Calculated properties

Hg4RhNi (I4/mmm) / PBEsol / average volume per atom: 20.0 Å³/atom
Ag2Zn2AlGaSe6 (P1) / r2SCAN+D4 / electron effective mass: 0.13 m₀
MoSi2-type Au2Al (I4/mmm), +2% biaxial strain in the (110) plane / HSE06 / density of electronic states g(E) within roughly 0.2 eV on either side of the Fermi level: 0.199 states/eV per atom / mean carrier speed at the Fermi energy: 13.34 10⁵ m/s / mean in-plane normal stress in the tension-positive convention: 2.171 GPa
LaPdGe2Si (I4mm), -1% equibiaxial strain in (100) / MACE-MPA-0 (machine-learned potential) / average volume per atom: 19.8 Å³/atom
HfSi5C6 (R3) / BLYP / average volume per atom: 11.6 Å³/atom
Heusler HfPd2Sn (Fm-3m), -0.8% equibiaxial strain in (001) / SevenNet-l3i5 (machine-learned potential) / average volume per atom: 18.1 Å³/atom
Ti4GaGe (P4/mmm) / r²SCAN / ρab (phonon-limited, 300 K): 41.88 μΩ·cm / phonon-limited resistivity along the c axis at 300 K: 81.27 μΩ·cm / λe-ph: 0.292 / electron mean free path (EMFP) at 300 K: 6.390 nm
Cu2ZnCdV2O8 (C2/m) / r2SCAN+D3(BJ)-ATM (remark: doubtful) / average ε∞: 6.145 / orientationally averaged refractive index in the long-wavelength limit: 2.479
KCdSbCl6 (P312) / PBEsol / calculated electronic band gap: 3.37 eV
WMo (P21/m) / GAM / ΔHf: 0.00 eV atom⁻¹
SrNiRuGe2 (I-4m2), -3% equibiaxial strain in (001) / r²SCAN / calculated electronic band gap: 0.00 eV
Ca4MgSe5 (R-3m) / PBEsol / lowest zone-center optical phonon frequency (negative if imaginary): 59.10 cm-1 / average ε∞: 6.029 / average lattice thermal conductivity at 300 K: 6.705 W/(m K) / in-plane (⊥ c) lattice thermal conductivity at 300 K: 6.440 W/(m K) / c-axis lattice thermal conductivity at 300 K: 7.236 W/(m K) / average κL at 300 K (isotopically pure): 7.053 W/(m K)
Mg2CdZnTe4 (P-4m2), at a pressure of 6 GPa / LDA / average volume per atom: 28.0 Å³/atom
Hf2GaC (R-3m), uniaxial [11-20] strain of +1.5% / SevenNet-l3i5 (machine-learned potential) / lowest zone-center optical phonon frequency (negative if imaginary): 103.8 cm-1
Cs2GeP2 (Ibam), -3.6% equibiaxial strain in (100) / HSEsol+SOC / calculated electronic band gap: 1.83 eV
Hf3NbN4 (Pmmm) / PBEsol / lowest zone-center optical phonon frequency (negative if imaginary): 116.3 cm-1
Sr2GeSiN4 (I-4) / MACE-MPA-0+D3(BJ) (machine-learned potential) / C44: 84.50 GPa / Hill-averaged Poisson ratio: 0.272 / longitudinal wave speed cL in a polycrystal: 6.784 km s⁻¹ / vt (polycrystal): 3.796 km s⁻¹ / Debye characteristic temperature from elastic data: 528.3 K
Al2GeS (I-42d) / LDA / ΔHf: -0.49 eV atom⁻¹
Sr3Ca3Pt3Ag2Au (C2) / SevenNet-0 (machine-learned potential) / average volume per atom: 26.8 Å³/atom
TaRh2 (Cmcm) / r²SCAN / density of electronic states g(E) within roughly 0.2 eV on either side of the Fermi level: 0.643 states/eV per atom / ħω_p (directional average): 3.901 eV / orientationally averaged ρλ figure of merit: 13.81 10⁻¹⁶ Ω m²
PbSn2S3 (P-3m1) / PBEsol / bulk elastic modulus: 61 GPa
HFeO2 (P1) / HSE06 / calculated electronic band gap: 3.39 eV
4H-silicon carbide, +0.5% equibiaxial strain in (10-10) / r²SCAN / lowest zone-center optical phonon frequency (negative if imaginary): 199.7 cm-1 / average lattice thermal conductivity at 300 K: 374.3 W/(m K) / in-plane (⊥ c) lattice thermal conductivity at 300 K: 400.3 W/(m K) / c-axis lattice thermal conductivity at 300 K: 322.4 W/(m K) / average κL at 300 K (isotopically pure): 420.0 W/(m K) [experiment: unstrained SiC (4H, P63mc): thermal conductivity = 500 W/(m K), thermal conductivity = 471 W/(m K) (single crystal, in the basal plane, 300 K, semi-insulating), thermal conductivity = 345 W/(m K) (single crystal, along c, 300 K, semi-insulating)]
MgLuNO (P4/mmm) / PET-OMAD-S (machine-learned potential) / bulk elastic modulus: 188 GPa